Calculated properties

With DFT (r2SCAN), we obtain for CrBaS₂ (space group P4/nmm) a formation energy of -1.66 eV per atom.